Bi2I2MoO5 (Amm2) by HSE06 -> calculated band-gap energy 1.68 eV
Cl2ITe6 (Cm) by DD-r2SCANH with spin-orbit coupling -> calculated band-gap energy 0.86 eV
Br3I3Rb2 (P2_1/m) by HSE06 -> calculated band-gap energy 2.80 eV
Fe2HfBr10 (P-1) by r2SCAN+rVV10 -> calculated band-gap energy 1.06 eV